Computed values

Calculations on K₃Ag₃Bi₂ in R3̄m with PBEsol yield a shear modulus (Hill average) of 10.64 GPa, a Young's modulus (Hill average) of 27.20 GPa, an elastic constant C11 of 37.23 GPa, an elastic constant C12 of 12.94 GPa and an elastic constant C13 of 11.62 GPa.
Calculations on AgAuIn₂ in Amm2 with PET-OMat-S (machine-learned potential) yield a shear modulus (Hill average) of 13.44 GPa, a Young's modulus (Hill average) of 37.50 GPa, a Poisson's ratio (Hill average) of 0.395, a longitudinal speed of sound in a polycrystal of 2.765 km/s, a transverse speed of sound in a polycrystal of 1.152 km/s and an elastic Debye temperature of 138.7 K.
With SevenNet-0 (machine-learned potential), we obtain for Ca₂Ge₃O₈ in C2/m a shear modulus (Hill average) of 54.18 GPa, a Young's modulus (Hill average) of 142.8 GPa, a Poisson's ratio (Hill average) of 0.318, a longitudinal speed of sound in a polycrystal of 6.725 km/s, a transverse speed of sound in a polycrystal of 3.471 km/s and an elastic Debye temperature of 503.9 K.
With PET-OMat-S (machine-learned potential), we obtain for V₄ZnAlC₂ in P6̄m2 a shear modulus (Hill average) of 106.5 GPa, a Young's modulus (Hill average) of 259.8 GPa, an elastic constant C11 of 298.3 GPa, an elastic constant C12 of 84.60 GPa, an elastic constant C13 of 90.03 GPa and an elastic constant C33 of 267.0 GPa.
With PET-MAD-S 1.6 (machine-learned potential), we obtain for RuPtAl₂ in P4/mmm a shear modulus (Hill average) of 112.2 GPa, a Young's modulus (Hill average) of 282.1 GPa, an elastic constant C11 of 342.2 GPa, an elastic constant C12 of 115.7 GPa, an elastic constant C13 of 133.7 GPa and an elastic constant C33 of 295.1 GPa.
Calculations on Ta2W3Mo in Amm2 with PET-OMat-S (machine-learned potential) yield a shear modulus (Hill average) of 95.63 GPa, a Young's modulus (Hill average) of 254.7 GPa, a highest zone-centre vibration of the computed cell of 229.6 cm⁻¹, an energy of mixing from W5Mo and Ta5Mo in the Cmmm structure of -84.44 meV/atom, a Poisson's ratio (Hill average) of 0.332 and a longitudinal speed of sound in a polycrystal of 4.765 km/s.
With EAM (force field), we obtain for CuAuAg₄ in C2/m a shear modulus (Hill average) of 37.27 GPa, a Young's modulus (Hill average) of 101.3 GPa, a Poisson's ratio (Hill average) of 0.359, a longitudinal speed of sound in a polycrystal of 3.782 km/s, a transverse speed of sound in a polycrystal of 1.776 km/s and an elastic Debye temperature of 235.2 K.
Calculations on ZrNbW2N4 in Pmm2 with PET-OMat-S (machine-learned potential) yield a shear modulus (Hill average) of 168.7 GPa, a Young's modulus (Hill average) of 432.5 GPa, a Poisson's ratio (Hill average) of 0.282, a longitudinal speed of sound in a polycrystal of 6.890 km/s, a transverse speed of sound in a polycrystal of 3.797 km/s and an elastic Debye temperature of 570.3 K.
With SevenNet-l3i5 (machine-learned potential), we obtain for Ca₂PdO₄ in Cmmm a shear modulus (Hill average) of 48.53 GPa, a Young's modulus (Hill average) of 124.3 GPa, a Poisson's ratio (Hill average) of 0.281, a longitudinal speed of sound in a polycrystal of 6.302 km/s, a transverse speed of sound in a polycrystal of 3.480 km/s and an elastic Debye temperature of 469.9 K.
Calculations on CaSc₂Rh₃ in P4/mmm with PET-OMat-S (machine-learned potential) yield a shear modulus (Hill average) of 46.22 GPa, a Young's modulus (Hill average) of 120.3 GPa, an elastic constant C11 of 174.0 GPa, an elastic constant C12 of 68.19 GPa, an elastic constant C13 of 63.72 GPa and an elastic constant C33 of 168.4 GPa.
Calculations on Ta₃Rh in Pm3̄n with PET-OMAD-S (machine-learned potential) yield a shear modulus (Hill average) of 102.1 GPa, a Young's modulus (Hill average) of 263.5 GPa, an elastic constant C11 of 401.0 GPa, an elastic constant C12 of 114.3 GPa, an elastic constant C44 of 81.12 GPa and a Poisson's ratio (Hill average) of 0.291.
Calculations on ordered Hf₀.₂₅Ti₀.₇₅Zn in I4/mmm with SevenNet-l3i5 (machine-learned potential) (remark: doubtful: it relaxed to a cell whose proportions differ from the given one's by over 8%) yield a shear modulus (Hill average) of 31.40 GPa, a Young's modulus (Hill average) of 86.11 GPa, a highest zone-centre vibration of the computed cell of 245.3 cm⁻¹, an energy of mixing from TiZn and HfZn in the P4/mmm structure of 30.74 meV/atom and a Poisson's ratio (Hill average) of 0.371.
With PET-OMAD-S (machine-learned potential), we obtain for WGeSi in I4mm a shear modulus (Hill average) of 153.0 GPa, a Young's modulus (Hill average) of 365.6 GPa, an elastic constant C11 of 363.6 GPa, an elastic constant C12 of 118.8 GPa, an elastic constant C13 of 96.57 GPa and an elastic constant C33 of 451.6 GPa.
Calculations on SrScPd₂Al in I4̄m2 with MACE-MPA-0 (machine-learned potential) yield a shear modulus (Hill average) of 24.35 GPa, a Young's modulus (Hill average) of 64.03 GPa, an elastic constant C11 of 78.05 GPa, an elastic constant C12 of 48.31 GPa, an elastic constant C13 of 44.95 GPa and an elastic constant C33 of 86.95 GPa.
Calculations on CdBi2Te2Se2 in C2 with PBEsol yield a shear modulus (Hill average) of 14.79 GPa, a Young's modulus (Hill average) of 39.19 GPa, a Poisson's ratio (Hill average) of 0.325, a longitudinal speed of sound in a polycrystal of 2.772 km/s and a transverse speed of sound in a polycrystal of 1.410 km/s.
Calculations on Zn₂GeTe₄ in I4̄ with PBEsol yield a shear modulus (Hill average) of 21.27 GPa, a Young's modulus (Hill average) of 53.46 GPa, an elastic constant C11 of 56.67 GPa, an elastic constant C12 of 31.50 GPa and an elastic constant C13 of 25.31 GPa.
Calculations on ScIn₂Te₂S₂ in Cm with PET-OMat-S (machine-learned potential) yield a shear modulus (Hill average) of 12.43 GPa, a Young's modulus (Hill average) of 31.60 GPa, a highest zone-centre vibration of the computed cell of 273.1 cm⁻¹, an energy of mixing from Sc3Te2S2 and In3Te2S2 in the C2/m structure of 17.66 meV/atom, a Poisson's ratio (Hill average) of 0.271 and a longitudinal speed of sound in a polycrystal of 2.819 km/s.
Calculations on magnesium gallium selenide (MgGa₂Se₄) in P4̄2m with r²SCAN yield a shear modulus (Hill average) of 22.55 GPa, a Young's modulus (Hill average) of 57.77 GPa, an elastic constant C11 of 66.96 GPa, an elastic constant C12 of 46.50 GPa and an elastic constant C13 of 28.58 GPa.
With MACE-MPA-0 (machine-learned potential), we obtain for TlGaAlP₃ in P3m1 a shear modulus (Hill average) of 29.45 GPa, a Young's modulus (Hill average) of 78.43 GPa, an elastic constant C11 of 122.4 GPa, an elastic constant C12 of 54.45 GPa, an elastic constant C13 of 49.37 GPa and an elastic constant C33 of 148.4 GPa.
With PET-OMAD-S (machine-learned potential), we obtain for Ga₃AlSb₃As in Cm a shear modulus (Hill average) of 29.51 GPa, a Young's modulus (Hill average) of 74.33 GPa, a Poisson's ratio (Hill average) of 0.260, a Vickers hardness (empirical estimate) of 4.456 GPa, a longitudinal speed of sound in a polycrystal of 4.192 km/s and a transverse speed of sound in a polycrystal of 2.389 km/s.
Calculations on RbCdIrBr₅Cl in P1 with HISS yield a shear modulus (Hill average) of 6.88 GPa, a Young's modulus (Hill average) of 18.06 GPa, a highest zone-centre vibration of the computed cell of 306.9 cm⁻¹, an energy of mixing from RbCdIrCl6 and RbCdIrBr6 in the P312 structure of 0.215 meV/atom, a Poisson's ratio (Hill average) of 0.313 and a longitudinal speed of sound in a polycrystal of 2.371 km/s.
Calculations on RbTaSBr₄ in C2 with rVV10 yield a shear modulus (Hill average) of 7.83 GPa, a Young's modulus (Hill average) of 20.19 GPa, a Poisson's ratio (Hill average) of 0.290, a longitudinal speed of sound in a polycrystal of 2.362 km/s and a transverse speed of sound in a polycrystal of 1.285 km/s.
Calculations on GeSbSe₃ in R3̄ with rVV10 yield a shear modulus (Hill average) of 15.72 GPa, a Young's modulus (Hill average) of 40.47 GPa, an elastic constant C11 of 73.25 GPa, an elastic constant C12 of 26.29 GPa, an elastic constant C13 of 17.69 GPa and an elastic constant C33 of 36.05 GPa.
With PET-OMAD-S (machine-learned potential), we obtain for YTaAs in I4/mmm a shear modulus (Hill average) of 51.20 GPa, a Young's modulus (Hill average) of 133.6 GPa, an elastic constant C11 of 158.8 GPa, an elastic constant C12 of 134.6 GPa, an elastic constant C13 of 63.46 GPa and an elastic constant C33 of 189.5 GPa.